Calculated properties

When thermal ALD of Mo on Mo(110) from MoCp2Cl2, then HCOOH (doses: 10 Pa for 2 s then 100 Pa for 10 s, with 5 s purges) is calculated with a mean-field microkinetic model on rev-vdW-DF2 (worse than guessing on published processes) (remark: this model missed its lab check; the precursor already loosens a ligand as it lands; the model has no sink for the precursor's carbon, so any that stays limits growth; saturation is unsure, as dense layers rebuild the surface; no growth of Mo, with solid C favoured; that may be false, as this functional puts deposition too far uphill), the net number of Mo atoms deposited per unit area per cycle at 100 °C is 0.00 atoms/nm², the net number of Mo atoms deposited per unit area per cycle at 200 °C is 0.00 atoms/nm² and the net number of Mo atoms deposited per unit area per cycle at 300 °C is 0.00 atoms/nm². When the RuO2/o-Hf0.5Zr0.5O2/RuO2 stack in short circuit ((001)-oriented Pca2_1 film, O-terminated (100) electrodes) (8 cation planes thick, ordered alloy, rutile RuO2 strained to fit the film, abrupt single-domain model, polarization counted from cubic fluorite, with 1/2 O removed and 1/2 N added for each outermost cation at its top interface, polarized toward the top interface, at the interface that the polarization points toward) is calculated with r2SCAN+rVV10 (remark: not checked against measurements; an electrode reconstructed; the film became distorted at an interface; the film reconstructed here), the areal density of N-N bonds is 1.3 per nm², the shortest length of N-N bonds is 1.20 Å and the mean length of N-N bonds is 1.20 Å. We ran r²SCAN on the 13 O atoms (those within 4 Å of the defect) at an O vacancy (charge +2; the missing O was bonded to 3 Ga; nearest metals Ga at 2.2 Å, Ga at 2.6 Å, Ga at 2.6 Å, Ga at 3.1 Å and Ga at 3.2 Å) in amorphous In-Ga oxide (In:Ga = 1:2) (remark: not checked against measurements; a learned potential made the glass; includes a lasting rearrangement of the glass; without the cell's charged background, about 0.2 eV higher per unit of positive charge) and found that its average initial-state O 1s core-level binding energy shift relative to the same atoms in the defect-free structure is 0.08 eV. When a Hf atom (bonded to 4 I, and to 2 F of the surface) of intact adsorbed HfI4 on fluorinated monoclinic HfO2(-111) with a surface F density of 18.3 × 10¹⁴ cm⁻² (surface concentration Γ = 0.76 nm⁻²) is calculated with HSE06 ΔSCF on r2SCAN+rVV10 geometries (remark: its lab check passed, but had no case like this; the surface is metastable, as it has a lower form; at best metastable, as a reacted form is lower; a bond of the surface opens; less sure for a transition metal in a compound), the ΔEB(Hf 4f7/2) relative to the substrate line is -0.80 eV. We ran ωB97M-V/SMD//B3LYP-D4 on the first intermediate in HF-induced Si–O bond rupture in water for a Si(OH)2F–OSiH3 cluster representing SiO2 (1 further explicit water, etchant at 1 mol/L, associative path; at this point: adduct) and found that its Si(central)–O(leaving) Wiberg index is 0.70, its IAO charge on the central Si atom is 1.99 e and its IAO charge q(O) of the leaving atom is -1.03 e. We ran r²SCAN on Ag impurity at the Σ9 (114)[1-10] symmetric tilt grain boundary in face-centered cubic Rh (ground-state solute position, one solute per 1.23 nm² of boundary) and found that its d_min(Ag-Rh) at the Ag solute is 2.74 Å, its Bader charge of solute Ag is 0.10 e and its Ag solute Voronoi volume is 16.0 Å3. We ran harmonic transition-state theory on rev-vdW-DF2 on H2* + Cl* → HCl* + H* on CoSi(100) (Co/Si termination, precovered with 8.5 Cl per nm²) (1.17 nm² of surface per periodic cell) (remark: this method missed its lab check on clean surfaces' barriers; the surface itself rearranges; the barrier may be too high, as the path starts above the reactants' lowest state) and found that its log10(k_rev/s⁻¹) at 300 °C, per site at unit coverages is 0.0. When acid-promoted Si-C bond cleavage of SiF3-CH2NH2 by H3O⁺ in aqueous solution, a cluster model for as-deposited and plasma-treated low-k dielectrics (with 3 extra explicit water molecules and 1 M etchant, via an associative route) is calculated with LC-ωPBE-D3(BJ)/SMD//B3LYP-D4 (remark: this method missed its lab check), the activation free energy at 25 °C (largest rise from the reactants or any earlier minimum, on or off the pathway) is 126.8 kJ/mol and the log10 of the per-bond transition state theory rate in s⁻¹ at 25 °C in 1 M etchant is -9.4. When an O atom (bonded to 3 In and 1 Ga at 1.96 to 2.24 Å) in amorphous 3:2:1 indium-gallium-zinc oxide (defect-free quenched configuration #7) is calculated with r2SCAN with semicore states (remark: such values missed their lab check; a learned potential made the glass), the ¹⁷O quadrupolar coupling constant C_Q is -1.17 MHz. We ran r2SCAN ΔSCF on r2SCAN+rVV10 geometries on an O atom (in C12H21O2Ti; bonded to C and Ti; accepting an H bond from O; one of 2 alike) of the adsorbed product of the step O-H* + Ti(C5Me5)(OMe)3 → O-Ti(C5Me5)(OMe)2* + MeOH on OH-terminated anatase TiO2(001) (4.7 terminal OH nm⁻²) (surface concentration Γ = 0.78 nm⁻²) (remark: its lab check passed, but had no case like this; the real surface's full reconstruction is left out; the product may have lower forms) and found that its EB(O 1s) (adsorbate-free surface E_vac = 0, calibrated to one experimental line) is 536.40 eV, its ΔEB(O 1s) relative to the substrate line is 0.74 eV, its O 1s initial-state shift vs. the substrate line is -0.32 eV and its O 1s final-state shift vs. the substrate line is 1.06 eV. We ran RPBE//r2SCAN+rVV10 on the etch step *Al + *OH + HI(g) → *Al-I + H2O(g) (HI turning OH into H2O) on Al2O3(1-102) (α phase) with a hydroxylated surface of 4.1 terminal and 4.1 bridging OH per square nanometre (computational cell spanning 1.22 nm² in the surface plane) (remark: not checked against measurements; a better way to the gas may need less) and found that its energy required to desorb the volatile reaction product is 0.82 eV. We ran optB86b-vdW on r2SCAN geometries on Y diffusion via vacancies in hexagonal MoP (molybdenum monophosphide) (space group P-6m2) (Mo-site species + V_Mo pair, chemical-potential range cut off by elemental precipitation or spontaneous vacancies, stability against other compounds not imposed) (remark: the same calculation in r2SCAN missed its lab check; a structure wasn't relaxed in its final electronic state; diffusion in real samples may be far faster) and found that its diffusion activation energy at the equilibrium vacancy concentration under Mo-rich conditions is 5.99 eV and its diffusion activation energy at the equilibrium vacancy concentration under P-rich conditions is 4.62 eV.